Calculated properties

Task: estimate the LAK on r2SCAN geometries result for an O atom (bonded to 2 In and 1 Ga; 3.82 Å from the defect) at interstitial H (charge -1; as a hydroxyl; nearest metals Ga at 2.4 Å, Ga at 2.6 Å, Ga at 2.6 Å, In at 2.7 Å and In at 3.4 Å) in amorphous In-Ga oxide (In:Ga = 1:1) (remark: such values missed their lab check; a learned potential made the glass; metals trap two of the electrons, and in HSE06 such forms are almost never as stable as charge +1).
Answer: nuclear quadrupole coupling constant C_Q of ¹⁷O 3.60 MHz

Q: What does HSE06-D3(BJ)//r2SCAN+rVV10 with a ωB97M-V cluster correction give for the etch step (*Ge)2(*SiH)Ge• + ClF3(g) → (*Ge)2(*SiH)GeF + ClF2(g) (the dangling bond taking F from ClF3) on Si0.5Ge0.5(100)-(2×1), with one H on each dimer atom (1.22 nm² cell) (remark: not checked against measurements; one random arrangement of the alloy; other bonds change too)?
A: The energy of the adsorbed products relative to the separated reactants is -5.57 eV.

Task: estimate the RPBE//r2SCAN+rVV10 result for the reaction PH3(g) + Cl* → PH2* + HCl(g) (exchange with a surface group; the molecule's H atom bonds to the surface group's Cl atom, and the rest of the molecule stays on the surface) at a surface Ga atom at the trench's edge on otherwise clean GaAs(001)-β2(2×4) surface (H adsorbed on a neighbouring As atom, 2.55 nm² slab cell) (remark: not checked against measurements; a higher saddle may lie on the way; the barrier may be largely the molecule's release from another site).
Answer: E_a (relative to the adsorbed state) 1.93 eV, transition state energy with respect to the isolated reactants 1.70 eV and energy barrier of the reverse surface reaction, from adsorbed products 0.45 eV

Q: What does r2SCAN+rVV10 with HSE06 band edges give for interstitial Co in γ-InSe (R3m) (with the pure elements as reservoirs) (remark: a lower state may be missing; not checked against measurements)?
A: The E_form (E_F at midgap) is 1.49 eV and the stable charge state q at midgap E_F is 1 e.

Q: What does RPBE give for a single cobalt adatom on the (111) surface of iridium with quarter-monolayer oxygen coverage (remark: the same calculation in r2SCAN+rVV10 missed its lab check on metal adatoms; a lower site may have been missed; the adatom is metastable, as it's lower once it enters or rearranges the surface; functionals disagree on its spin; the added element's arrangement is assumed)?
A: The adsorption energy referenced to the isolated gas-phase atom (negative if bound) is -3.829 eV.

Task: estimate the RPBE//r2SCAN+rVV10 result for the reaction CoCp(CO)2 → Co(C5H5)(CO)* + CO* (dissociative adsorption) on bare Pd(111) (1.05 nm² cell) (remark: not checked against measurements; its electronic state is in doubt).
Answer: adsorption energy before reaction (negative if bound) -0.64 eV and reaction energy from separated reactants to product -1.21 eV

Task: estimate the HSE06 on r2SCAN geometries result for an O atom (bonded to 3 In and 1 Ga; 3.78 Å from the defect) at an O vacancy holding one H (charge +1; as H on metal; the missing O was bonded to 4 In; nearest metals In at 2.0 Å, In at 2.2 Å, In at 2.3 Å, In at 2.6 Å and In at 3.6 Å) in indium gallium oxide (amorphous, 2 In per 1 Ga) (remark: such values missed their lab check; a learned potential made the glass).
Answer: nuclear quadrupole coupling constant C_Q of ¹⁷O -2.00 MHz

Q: What does RPBE on r2SCAN geometries give for Au in solid solution in TiSi2 (No. 63) (chemical-potential range limited by precipitation of the pure elements or by vacancies forming spontaneously, without other compounds as competing phases) (remark: the same calculation in r2SCAN missed its lab check)?
A: The equilibrium activation energy Q for diffusion via Si vacancies in the Ti-rich limit, measured from its lowest-energy site is 1.08 eV and the Q (V_Si mechanism, equilibrium, Si-rich, from the most stable site) is 1.77 eV.

Q: What does rev-vdW-DF2 give for (CH3)3CNH2 adsorbed on Ru(0001) precovered with 1,5-cyclooctadiene at 1.3 molecules per nm² (1.59 nm² cell, cod: 1,5-cyclooctadiene) (remark: this method missed its lab check on clean surfaces; the clean surface's cell may differ in width)?
A: The adsorption energy penalty vs. the clean surface (positive = weaker binding) is 0.20 eV.

Q: What does r2SCAN+rVV10//rev-vdW-DF2 give for the reaction SiH3Cl* → SiH2Cl* + H* on Si-terminated IrSi(011) (axes b < a < c) precovered with 8.9 Cl per nm² (1.57 nm² cell) (remark: the same calculation in rev-vdW-DF2 missed its lab check on clean surfaces' barriers; the layer rearranges into a higher form than its reference, and a lower one may exist; the saddle has no imaginary mode on a rigid slab; DFT didn't follow the whole path)?
A: The reverse activation barrier from the separately adsorbed products is 1.96 eV.

Task: estimate the r2SCAN+rVV10 result for a polar o-phase (Pca21) Hf0.5Zr0.5O2 (101) film with 7 layers of metal ions and vacuum on both sides (polarization along the c axis, alternating Hf/Zr layers, bare surfaces) (remark: not checked against measurements; includes the effect of the field from its faces' net charge; it may have no barrier to the lower form; only metastable).
Answer: ΔE above the lowest-energy configuration found for the same film 9 meV per cation

Q: What does B3LYP-D4/C-PCM give for the reaction intermediate for cleavage of the In–O bond in InCl2(H2O)-OIn(OH)2(H2O) (In2O3 cluster model) by H3PO4 in aqueous solution (3 further explicit waters, etchant at 1 mol/L, a path on which the metal first binds the new group; at this point: with the bond whole and a new group other than water on the metal)?
A: The length of the In–O bond to the leaving group is 2.194 Å.

Q: What does r2SCAN+rVV10 give for polar orthorhombic (Pca21) HfO2 with Nd on 6.25% of the cation sites and compensating vacancies on 1.56% of the O sites (clamped to the polar phase's (111) plane at -2% biaxial strain, in its own lowest orientation, one quasi-random Hf30Nd2O63 cell) (remark: not checked against measurements)?
A: The energy above the polar Pca2_1 film is -0.9 meV per formula unit.

Q: What does RPBE//rev-vdW-DF2 give for the reaction 1/14 Mo5Si3(s) + SiH2Cl2(g) → 5/14 MoSi2(s) + 1/2 SiCl4(g) + H2(g) (remark: not checked against measurements)?
A: The ZPE-uncorrected reaction energy (electronic energies only) is -0.23 eV, the reaction free energy at 200 °C with each gas at 1 bar is -0.40 eV, the reaction free energy at 300 °C with each gas at 1 bar is -0.43 eV and the reaction free energy at 400 °C with each gas at 1 bar is -0.46 eV.

Task: estimate the r2SCAN+rVV10 result for the reaction Ni* + 2 Cl* + H2(g) → NiHCl(g) + HCl(g) at the added Ni atom (originally bonded to 4 Cl) on NiCl2(10-14) with one added NiCl2 unit (in-plane supercell area: 1.44 nm2) (remark: this method missed its lab check on which materials etch).
Answer: overall reaction energy per removed atom 3.04 eV

Q: What does r2SCAN+rVV10 on r2SCAN geometries give for the recoil ejection of N from the surface of bare θ-TaN(0001), ending in Ta (N recoil perpendicular to and away from the surface, site 1.47 Å below the outermost atom, 6 N–Ta surface bonds, cell area 0.89 nm², 0 K) (remark: not checked against measurements; r2SCAN probably overstates the slab's magnetism)?
A: The energy to remove a neutral N atom to infinity without relaxation is 9.45 eV.